DFT results

orthorhombic V2Cu in #71 was studied in r²SCAN, where its net magnetic moment equals 0.00 μB per atom.
Within HSE06+D3, Ag2GeSe2S in Cmc21 is found to have a net magnetic moment of 0.00 μB per atom.
Within GGA-PBEsol, tetragonal Fe5Pd7 in #123 is found to have a net magnetic moment of 1.44 μB per atom.
tetragonal PdCuH in #129 was studied in r²SCAN, where its net magnetic moment equals 0.00 μB per atom.